When HfNbCPb (P-3m1) is calculated with PET-OMAD-S (machine-learned potential), the bulk elastic modulus is 131 GPa.